## Heusler Cu2InTi, neutral Ti_In defect, 32-atom cell, from the pure elements
MACE-MPA-0 (machine-learned potential) results
defect formation enthalpy ΔHf: 0.65 eV

## vanadium phosphide V3P (I-4, tetragonal), neutral H_i defect, 32-atom cell, from the pure elements
r2SCAN results
defect formation enthalpy ΔHf: -0.19 eV